Computed values

1. Li2CS3 in P2_1/m: r²SCAN hole effective mass (harmonic mean over directions) 1.455 m_0
2. LiCa2PO in P4/mmm: rMS-RPBEl hole effective mass (harmonic mean over directions) 0.262 m_0
3. AuInTe2 in I-42m: GGA-PBEsol hole effective mass (harmonic mean over directions) 0.374 m_0, G_VRH 7.15 GPa, Hill Young's modulus EH 19.01 GPa, C11 31.64 GPa, C12 28.31 GPa, C13 6.93 GPa
4. AlGaTe3 in Cmc2_1: r2SCAN+rVV10 hole effective mass (harmonic mean over directions) 0.536 m_0
5. KHBr2 in R-3m: WC hole effective mass (harmonic mean over directions) 1.567 m_0
6. RbCa2TaO5 in Immm: GGA-PBEsol (remark: doubtful) hole effective mass (harmonic mean over directions) 1.983 m_0
7. ZnGeN2 (zinc germanium nitride) in I-42d: TASK hole effective mass (harmonic mean over directions) 0.493 m_0
8. ordered ZnSe0.75Te0.25 in I-42m: GGA-PBEsol hole effective mass (harmonic mean over directions) 0.205 m_0, G_VRH 27.41 GPa, Hill Young's modulus EH 71.48 GPa, C11 83.90 GPa, C12 49.19 GPa, C13 49.29 GPa
9. KMg4PAs2 in P4/mmm: GGA-PBEsol hole effective mass (harmonic mean over directions) 0.592 m_0, G_VRH 12.37 GPa, Hill Young's modulus EH 32.50 GPa, C11 86.76 GPa, C12 14.19 GPa
10. SnHfO3 in R3m: TASK hole effective mass (harmonic mean over directions) 1.027 m_0
11. Cs2LuAgBr6 in Fm-3m: r²SCAN hole effective mass (harmonic mean over directions) 0.698 m_0
12. Cd3AlGa2Sb3Te3 in Cm: r²SCAN hole effective mass (harmonic mean over directions) 0.116 m_0, enthalpy of mixing ΔH_mix from the R3m end members CdAlSbTe and CdGaSbTe 0.845 meV per atom
13. LiTiRhGe in F-43m: HSE (remark: doubtful) hole effective mass (harmonic mean over directions) 0.801 m_0
14. CsCuCdS2 in Cmme: GGA-PBEsol (remark: doubtful) hole effective mass (harmonic mean over directions) 1.260 m_0
15. InGa4As4P in Imm2: DFT-LDA hole effective mass (harmonic mean over directions) 0.075 m_0
16. ordered Hf0.75Zr0.25O2 in P1: BEEF-vdW (remark: doubtful) hole effective mass (harmonic mean over directions) 2.590 m_0